Computed values

crystal; space group; system; method; remark; substitution energy [eV]
Al2AsIn2P3; No. 42; Ge_As defect, 1 in 4; HSE; doubtful: it includes the strain energy of another functional's geometry; 2.23